| crystal | symmetry | case | method | remark | result |
|---|---|---|---|---|---|
| La2Pd3Ga4Sn | No. 115 | neutral H at an interstitial site (H_i), supercell of 30 atoms | GGA-PBEsol | - | mean density of states in a window of roughly ±0.4 eV centred on EF 0.508 states/eV per atom |
| RhCu2In | No. 119 | neutral In-on-Rh antisite defect (InRh), supercell of 32 atoms | r²SCAN | - | mean density of states in a window of roughly ±0.4 eV centred on EF 0.361 states/eV per atom |
| Cu3Au-type PtCu3 | - | vanadium substituting for Pt, 1 out of 8 | GGA-PBEsol | - | mean density of states in a window of roughly ±0.4 eV centred on EF 0.514 states/eV per atom; spin polarization around the Fermi energy 12.80 %; maximum local spin moment 1.707 μ_B |
| NaReF6 | Fm-3m | Cr substituting for Re, 1 in 4 | r²SCAN | doubtful: the run may have ended in a false, metastable or unconverged electronic or spin state | mean density of states in a window of roughly ±0.4 eV centred on EF 0.422 states/eV per atom; spin polarization around the Fermi energy 99.98 %; maximum local spin moment 1.510 μ_B |
| SrCuP | No. 187 | La substituting for Sr (LaSr), 1 out of 8 | vdW-DF2 | - | mean density of states in a window of roughly ±0.4 eV centred on EF 0.281 states/eV per atom |
| Nb2MoSi | No. 131 | - | vdW-DF3-opt2 | - | mean density of states in a window of roughly ±0.4 eV centred on EF 0.687 states/eV per atom |
| NbMo3S2Se6 | No. 8 | neutral S-on-Se antisite defect (SSe) (site 2 of 6), supercell of 24 atoms | LDA | - | mean density of states in a window of roughly ±0.4 eV centred on EF 0.319 states/eV per atom |
| Cs2AgPbCl6 | I4/m | Br substituting for Cl (site 1 of 2), 1 in 18 | optPBE-vdW | - | mean density of states in a window of roughly ±0.4 eV centred on EF 0.156 states/eV per atom |
| CoSiGe | No. 216 | - | HSEsol | - | mean density of states in a window of roughly ±0.4 eV centred on EF 0.249 states/eV per atom |
| Ta5NbAs3P3 | P3m1 | neutral As vacancy (site 2 of 3), 36-atom cell | r2SCAN+D3(BJ) | - | mean density of states in a window of roughly ±0.4 eV centred on EF 0.253 states/eV per atom |
| PdAu14In | No. 38 | - | r²SCAN | - | mean density of states in a window of roughly ±0.4 eV centred on EF 0.272 states/eV per atom |
| TiCuAl2 | No. 166 | - | r²SCAN | - | mean density of states in a window of roughly ±0.4 eV centred on EF 0.708 states/eV per atom |
| MnPd6Bi | P4/mmm | Ni substituting for Pd (next to 2 Bi, 2 Mn and 8 Pd), 1 in 24 | r²SCAN | - | mean density of states in a window of roughly ±0.4 eV centred on EF 0.562 states/eV per atom; spin polarization around the Fermi energy -10.54 %; total spin magnetic moment of the cell 20.54 μ_B; maximum local spin moment 4.334 μ_B |
| Zr2TiVN4 | R3m | Ni substituting for V, 1 in 4 | LDA | doubtful: the cells may differ in a second way, such as a distortion that only some of them made, so their differences needn't come from the stated change | mean density of states in a window of roughly ±0.4 eV centred on EF 0.441 states/eV per atom |
| Mg5Pd4In4 | No. 2 | neutral B at an interstitial site (B_i), supercell of 26 atoms | r²SCAN | - | mean density of states in a window of roughly ±0.4 eV centred on EF 0.303 states/eV per atom |
| Zr3Ti3Ge2P | No. 189 | - | optB88-vdW | - | mean density of states in a window of roughly ±0.4 eV centred on EF 0.519 states/eV per atom |